## wurtzite AlN(0001) slab between two NiAl(110) contacts held at equal potential, 8 cation layers, CsCl-type NiAl pseudomorphic to the film, single ferroelectric domain, abrupt junctions
r2SCAN+rVV10 results
remark: not checked against measurements
lower principal value of the electrode's lattice-mismatch strain when fitted to the film (positive if stretched): -6.0 %
algebraically larger principal strain of the electrode made commensurate with the film (compression negative): -4.1 %